- Co2O(PO4) [C2/c], transition: Néel: r2SCAN+U fit to orders, Monte Carlo T_N (fit to magnetic configurations) 296 K
- Li2MnF3 [P4/mmm], transition: Néel: r2SCAN fit to orders, Monte Carlo T_N (fit to magnetic configurations) 50 K
- Ni5HfO4(BO3)2 [Pnma], transition: Néel: r2SCAN+U fit to orders, Monte Carlo T_N (fit to magnetic configurations) 51 K
- La4CuMn3P3O4Te [P4/nmm], transition: Néel: r2SCAN fit to orders, Monte Carlo T_N (fit to magnetic configurations) 547 K
- TiTcO4 [I41md], transition: Néel: r2SCAN fit to orders, Monte Carlo T_N (fit to magnetic configurations) 108 K